Compound & System & Functional & Remark & Adsorption energy (negative if bound) [eV] \\
\hline
aniline adsorbed on amorphous SiO2 with 4.1 OH per nm² & coverage 0.69 per nm², intact & r²SCAN+rVV10 & this method missed its lab check; one small patch, and a learned potential made the glass; the surface is metastable, as it has a lower form & -1.13 \\